Computed values

* Al4NP2As in Cm, neutral N-on-As antisite, 32-atom cell, from the pure elements: GGA-PBEsol formation energy -0.37 eV
* Cs2AlH4F in P4/mmm: GGA-PBEsol elastic Debye temperature 255.6 K, hole mass (harmonic mean over directions) 0.841 m_e
* Cs2MoOCl5 in I4mm, S-for-O substitution, site fraction 1/4: HSE06 calculated widest gap near the Fermi level 2.251 eV, calculated gap between filled and empty levels 2.251 eV, net spin moment of the cell 4 μB, largest spin moment on one atom 0.831 μB
* Sr6PdZn in P-31c: GGA-PBEsol density of states within about 0.4 eV of the Fermi level 0.921 states/eV per atom
* Zr2CoGa3, (10-10) film, about 9 Å thick (on the ordered crystal's own axes): r²SCAN work function 3.66 eV
* ordered Cs0.5Rb0.5MgBi in P4mm, In-for-Mg substitution, site fraction 1/8: GGA-PBEsol substitution energy 0.81 eV
* Ti2ZrMoSe8 in C2/m, ultrathin sheet, 2 monolayers: HSEsol calculated band gap 0.00 eV
* ordered In0.8Al0.2As0.2Sb0.8 in P1, Ga-for-In substitution (site 4 of 4), site fraction 1/12: HSE06 (remark: doubtful: it includes the strain energy of another functional's geometry) substitution energy -0.06 eV